Formula  Symmetry  Functional  Effective density of valence states at 300 K [per cm³]  Distance to the next valence band of its spin [eV]  Distance to the valence top of the other spin [eV]
UTlRb2Cl8  P2/m  r2SCAN+U  2.1e+20  0.57  0.00